- fergusonite LuNbO4 [C2/c]: DFT-HSE06 high-frequency dielectric constant 4.31, frequency of the lowest Γ-point optical mode 111 cm^-1, maximum zone-center phonon frequency with LO-TO splitting 862 cm^-1
- thallium bismuth sulfide (TlBiS2) [R-3m]: r2SCAN+rVV10 theoretical density 7.41 g/cm3, energy above the convex hull of competing phases -21 meV per atom, cohesion energy 3.26 eV atom⁻¹